According to r2SCAN, ScCaSe2(100) (space group No. 129) (film 7.9 angstroms in thickness) has a DOS within ~0.2 eV of EF of 0.429 states/eV per atom.
At the r2SCAN level, AlPd2Pt(101) (space group No. 140) (film 8.9 angstroms in thickness) shows a DOS within ~0.2 eV of EF of 0.558 states/eV per atom.
According to SOGGA, V2Nb2C3(001) (space group No. 12) (film 5.0 angstroms in thickness) has a DOS within ~0.2 eV of EF of 0.736 states/eV per atom.
At the r2SCAN level, CoIr2Ru2 (space group No. 160) shows a DOS within ~0.2 eV of EF of 0.941 states/eV per atom, a spin polarisation in the vicinity of the Fermi level of -12.09 % and a highest spin moment of any atom of 1.996 μ_B.
According to HISS, an isolated sheet of MoNbS2Se2 (space group No. 12) (1 ML) has a DOS within ~0.2 eV of EF of 0.294 states/eV per atom.
At the HSE06 level, the (001) surface of Pt3Ge2Si2 (space group C2/m) (14.9 Å film) shows a DOS within ~0.2 eV of EF of 0.299 states/eV per atom.
At the r2SCAN level, a (100) film of HfGe2 (about 8 Å thick, with Si for the outermost Ge) shows a DOS within ~0.2 eV of EF of 0.625 states/eV per atom.
According to PBEsol, IrZr2P (space group No. 11) has a DOS within ~0.2 eV of EF of 0.731 states/eV per atom, an arithmetic mean of the Voigt and Reuss shear moduli of 74.04 GPa, a VRH Young's modulus of 194.7 GPa, a VRH Poisson's ratio of 0.315, a polycrystalline longitudinal sound velocity of 5.362 km/s and an aggregate shear-wave velocity VS of 2.787 km/s.
According to SOGGA, GaFe4Ti3(110) (space group No. 123) (film 4.1 angstroms in thickness) (remark: doubtful) has a DOS within ~0.2 eV of EF of 1.163 states/eV per atom, a spin polarisation in the vicinity of the Fermi level of -48.44 % and a highest spin moment of any atom of 1.607 μ_B.
At the r²SCAN+SOC level, the (110) surface of LaAuIn (space group Pnma) (8.1 Å film) shows a DOS within ~0.2 eV of EF of 0.543 states/eV per atom.
At the HSE06 level, In2RhIr (space group No. 225) shows a DOS within ~0.2 eV of EF of 0.423 states/eV per atom and a mean Fermi velocity ⟨vF⟩ of 4.835 10⁵ m/s.
According to r2SCAN, AlTi4SiC2(11-20) (space group No. 187) (film 4.5 angstroms in thickness) has a DOS within ~0.2 eV of EF of 0.604 states/eV per atom.